[r2SCAN+rVV10 shifted to the HSE06 gap] Ba2LaGaS5 (space group P-1): refractive index (589 nm, 38° from c) = 2.33, refractive index at 589 nm for light polarized at 24° to a = 2.33, real part of the refractive index for E ∥ b at 589 nm = 2.38